[LDA on r2SCAN+rVV10 geometries] Gd in place of Hf at the head-to-tail 90° domain wall on (011) in polar orthorhombic (Pca21) Hf0.5Zr0.5O2, a twin that exchanges b and c, by the operation (a,c,b), cations ordered in planes that alternate along a, charge -1, defect at (0, 0, 0) of the non-polar parent's cell, one defect per 75 Å² of wall, wall moving with oxygen staying in its cation tetrahedron (remark: not checked against measurements): clean-wall barrier for an equal wall area = 0.088 eV
[r2SCAN+rVV10//rev-vdW-DF2] CH3OH* on PF3-precovered Ru(0001), 2.9 PF3 nm⁻², 1.02 nm² cell (remark: the same calculation in rev-vdW-DF2 missed its lab check on clean surfaces): adsorption energy E_ads (negative = bound) = -1.08 eV, ΔE_ads relative to the clean surface (positive = weaker adsorption) = -0.16 eV
[r2SCAN+rVV10] (01-12) InF3, reaction In* + 3 F* + iPrOH(g) → In vacancy + InF2(OiPr)(g) + HF(g) at a top In atom (originally bonded to 6 F), 1.17 nm² cell (remark: this method missed its lab check on which materials etch): energy of the overall reaction per atom removed = 5.21 eV
[r²SCAN] h-BN-like AlN with 6.25% Si and 2.08% compensating vacancies on the cation sublattice, constrained to be planar, clamped to the wurtzite phase's (0001) plane at -1% biaxial strain, one quasi-random Al44Si3N48 cell (remark: the same calculation in HSE06 missed its lab check): computed band-gap energy (counting any defect levels) = 3.93 eV
[r²SCAN] amorphous oxide of Ga and Zn in the atomic ratio 5:1, O atom (bonded to 3 Ga; 3.27 Å from the defect) at interstitial H (charge +1; as a hydroxyl; nearest metals Ga at 2.3 Å, Ga at 2.4 Å, Ga at 2.7 Å, Ga at 2.9 Å and Ga at 3.0 Å) (remark: not checked against measurements; a learned potential made the glass; without the cell's charged background, about 0.2 eV higher per unit of positive charge; with the core hole its sign may differ): initial-state contribution to the O 1s binding energy shift from the average over O atoms in the defect-free film = 0.06 eV, initial-state chemical shift of the O 1s XPS binding energy from the same atom's defect-free value = 0.40 eV
[HSE06 on r2SCAN geometries] amorphous In-Ga oxide (In:Ga = 1:2), O atom (bonded to 2 In and 2 Ga at 1.87 to 2.36 Å), defect-free, quenched sample 7 (remark: such values missed their lab check; a learned potential made the glass): ¹⁷O quadrupolar coupling constant C_Q = 2.44 MHz
[r2SCAN on HSE06 geometries] w-AlN, (C_N–Li_Al) defect complex, charge 0, spin 1/2, about Cs symmetry, nucleus: Al with 3 N at 1.87 to 1.89 Å and 1 C at 2.21 Å, 2.21 Å from the atom with the most spin, mean of 2 alike (remark: this charge is never the stable one; the isotropic part lacks core polarization): ²⁷Al isotropic hyperfine coupling constant = 24.0 MHz, axial part b of the aluminum-27 hyperfine interaction (A∥ = A_iso + 2b) = 8.86 MHz
[optB88-vdW//rev-vdW-DF2] the reaction NiCp(NO)(g) + 5 NH3(g) → Ni(s) + 5 HCN(g) + 15/2 H2(g) + NO(g) (remark: this method missed its lab check, putting depositions too far uphill): reaction energy (electronic) = 10.46 eV, Gibbs reaction energy at 200 °C, all gases at 1 bar each = 3.80 eV, Gibbs reaction energy at 300 °C, all gases at 1 bar each = 2.79 eV, Gibbs reaction energy at 400 °C, all gases at 1 bar each = 1.75 eV